Compound & Space group & Functional & Result \\
\hline
Y$_3$ZnN & Pm$\bar{3}$m & DFT (r2SCAN) & bulk modulus 87 GPa \\
Ti$_2$Te(100) slab & Pnma & DFT (r2SCAN) & surface energy 0.9 J/m² \\